DFT results

compound	space group	case	theory	remark	hole effective mass (harmonic mean over directions) [m₀]
CaLi4As2	C2/m	-	DFT (PBEsol)	-	0.316
BaPbCu4O4	I-4m2	-	SG4	doubtful	0.927
In2MnZr2Se6	C2/m	-	DFT (r2SCAN)	doubtful: the gap is so narrow that the bands may be inverted	0.286
orthorhombic CuGeO3	-	isolated sheet, 1 layer thick	rVV10	not the ground state; doubtful: the gap is so narrow that the bands may be inverted	1.437